Computed values

We ran revPBE on As replacing Si (next to 4 Si and 8 Ti) in Ti₄AlSi₃ (I4/mmm) (16.7% As) and found that its mean density of states in a window of roughly ±0.4 eV centred on EF is 0.635 states/eV per atom.
We ran DFT-PBEsol on Al replacing Li in layered LiTiO₂ (1 in 7) and found that its mean density of states in a window of roughly ±0.4 eV centred on EF is 0.343 states/eV per atom.